Calculated properties

We ran LAK on r2SCAN geometries on a Zn atom (bonded to 4 O; 3.89 Å from the defect) at interstitial H (charge -1; as a hydroxyl; nearest metals Ga at 2.5 Å, Ga at 2.6 Å, Zn at 2.6 Å, Ga at 2.8 Å and Zn at 2.9 Å) in a-InGaZnO4 (cooling rate 270 K/ps) (remark: such values missed their lab check; a learned potential made the glass; it may ionize in a larger cell; metals trap two of the electrons, and in HSE06 such forms are almost never as stable as charge +1) and found that its nuclear quadrupole coupling constant C_Q of ⁶⁷Zn is 32.6 MHz.
We ran r2SCAN on r2SCAN+rVV10 geometries on an N atom (in a molecule with no bond to the surface; bonded to H and 2 C) of intact adsorbed pyrrole on OH-terminated amorphous SiO2 (4.1 OH nm⁻²) (coverage 0.69 per nm²) (remark: one small patch, and a learned potential made the glass; the surface is metastable, as it has a lower form) and found that its ground-state Bader charge of N is -1.37 e, its Q_Bader of N (final state, incl. core-hole charge) is -1.26 e and its ΔN_Bader of the adsorbate (core-hole state minus ground state, overestimates charge transfer) is 0.07.
When the bond scission of adsorbed CH3C(CH3)CH3 that gives CH3C(CH2)CH3* and H* on ruthenium (10-15) is calculated with r2SCAN+rVV10//rev-vdW-DF2 (remark: not checked against measurements), the energy of reaction with all species adsorbed separately is -0.73 eV.
We ran rev-vdW-DF2 on the band of the Si-H stretch of SiH bonded to three Si (2 modes per cell) at the reacting site after the step SiH2Cl* → SiH* + HCl(g) (at two bonded surface atoms (Si-SiH2Cl and Si-H)) on otherwise H-covered Si(110) (1.3 nm² cell) (remark: not checked against measurements; the product may have lower forms) and found that its IR intensity per cell with the field normal to the surface is 10 km/mol.